First-principles data

[TASK] O-deficient site (V_O) with added N close to the a-SiO2/a-InGaZnO4 interface, 6.4 Å into the amorphous InGaZnO4 from interface 1 (remark: one site in one model; a metastable level in HSE06; the glass itself may hold the carrier; includes a wider rearrangement of the stack; the same calculation in HSE06 missed its lab check): transition level above valence band of amorphous InGaZnO4 (+2/+1) = 1.54 eV, transition level above valence band of amorphous InGaZnO4 (+1/0) = 0.86 eV
[HISS] O-deficient site (V_O) with added S close to the a-Al2O3/a-InGaZnO4 interface, 0.2 Å into the amorphous InGaZnO4 from interface 1 (remark: one site in one model; the glass itself may hold the carrier; includes a wider rearrangement of the stack; the same calculation in HSE06 missed its lab check): transition level above valence band of amorphous InGaZnO4 (+4/+2) = 2.70 eV